Computed values

r²SCAN+rVV10 predicts that the band of the bend of OH bonded to Si (9 modes per cell) at the reacting site before the step O-H* + MoO2Cl2 → O-MoO2Cl* + HCl on 4H-SiC(0001) with 1 ML of OH atop the surface Si atoms (1.0 nm² per periodic cell) (remark: not checked against measurements; an idealized termination) has an IR intensity per cell from the dynamic dipole normal to the surface of 300 km/mol.